Simulation summary

[r2SCAN ΔSCF on r2SCAN+rVV10 geometries] non-crystalline Si2N2O with 1.7 NH2, 3.4 OH and 3.4 NH terminations per nm², surface N atom (bonded to 2 H and Si, and to C of the adsorbate; donating 2 H bonds to N; 0.7 Å below the adsorbate-free surface's top heavy atom) beside intact adsorbed butanal, adsorbate coverage of 0.85 per nm² (remark: its lab check passed, but had no case like this; one small patch, and a learned potential made the glass; the surface is metastable, as it has a lower form): core-level N 1s binding energy (from the vacuum level of the adsorbate-free surface, calibrated to one measured line) = 404.77 eV, core-level N 1s binding-energy shift (relative to the substrate's own line) = 2.57 eV, initial-state part of the N 1s shift (relative to the substrate's own line) = 1.92 eV, final-state (screening) part of the N 1s shift (relative to the substrate's own line) = 0.65 eV
[r2SCAN ΔSCF on r2SCAN+rVV10 geometries] bare β-Si3N4(10-10), surface N atom (bonded to 3 Si; 2.0 Å below the adsorbate-free surface's top heavy atom; N-Si 1.74 to 1.78 Å; one of 2 alike) beside reacted InMe3 (split into CH3In (on N) and 2 × CH3 (on Si)), coverage 0.76 per nm² (remark: its lab check passed, but had no case like this; other products may be lower): core-level N 1s binding energy (from the vacuum level of the adsorbate-free surface, calibrated to one measured line) = 403.39 eV, core-level N 1s binding-energy shift (relative to the substrate's own line) = -0.12 eV, initial-state part of the N 1s shift (relative to the substrate's own line) = 0.04 eV, final-state (screening) part of the N 1s shift (relative to the substrate's own line) = -0.16 eV